First-principles data

crystal, system, functional, remark, result
(101)-oriented α-cristobalite SiO2 with a single-silanol surface concentration of 4.9 × 10¹⁴ cm⁻², "Si atom (in C3H9O4Si; bonded to H and 2 O, and to O of the surface) of the adsorbed product of the step O-SiHMe(OEt)* + O3 → O-SiH(OEt)(OOOMe)* (earlier: SiHMe(OEt)2 binds at O-H and loses OEt as EtOH), coverage = 0.61/nm2", HSE06 ΔSCF on r2SCAN+rVV10 geometries, not checked against measurements; the product may have lower forms, "core-level Si 2p3/2 binding-energy shift (relative to Si bonded to H, 2 O and C in gaseous SiHMe(OEt)2) 1.14 eV"
amorphous HfO2 with 6.7 OH per nm², "Si atom (in a molecule with no bond to the surface; bonded to N and 3 C; one of 2 alike) of intact adsorbed SiMe3(NHSiMe3), coverage 0.84 per nm²", PBEsol ΔSCF on r2SCAN+rVV10 geometries, "not checked against measurements; one small patch, and a learned potential made the glass", core-level Si 2p3/2 binding-energy shift (relative to Si bonded to N and 3 C in gaseous SiMe3(NHSiMe3)) -0.49 eV
F-covered AlN(0001) (3 F per 4 topmost Al), "Si atom (bonded to 2 H and 2 Cl) of intact adsorbed SiH2Cl2, coverage = 1.00/nm2", r2SCAN ΔSCF on r2SCAN+rVV10 geometries, "not checked against measurements; the slab has an unscreened polarization field; at best metastable, as a reacted form is lower; a bond of the surface opens", core-level Si 2p3/2 binding-energy shift (relative to Si bonded to 2 H and 2 Cl in gaseous SiH2Cl2) 0.07 eV; initial-state part of the Si 2p3/2 shift (relative to Si bonded to 2 H and 2 Cl in gaseous SiH2Cl2) 1.31 eV; final-state (screening) part of the Si 2p3/2 shift (relative to Si bonded to 2 H and 2 Cl in gaseous SiH2Cl2) -1.24 eV
Si(100)-(2×1) with one NH2 and one H coadsorbed on each dimer in a non-alternating arrangement along the row, "Si atom (bonded to 4 F, and to N of the surface) of intact adsorbed SiF4, coverage = 0.85/nm2", PBEsol ΔSCF on r2SCAN+rVV10 geometries, not checked against measurements, core-level Si 2p3/2 binding-energy shift (relative to Si bonded to 4 F in gaseous SiF4) -3.68 eV